When Mg2Co5GaSi2 in P4/mbm is calculated with DFT-r2SCAN, the largest spin moment within a sphere is 0.82 μB, the mean spin splitting in the top 1 eV of filled states is 0.017 eV, the mean spin splitting in the bottom 1 eV of empty states is 0.043 eV, the largest spin polarisation of a current is 5 % and the best other order less best altermagnet is 1.6 meV per magnetic atom.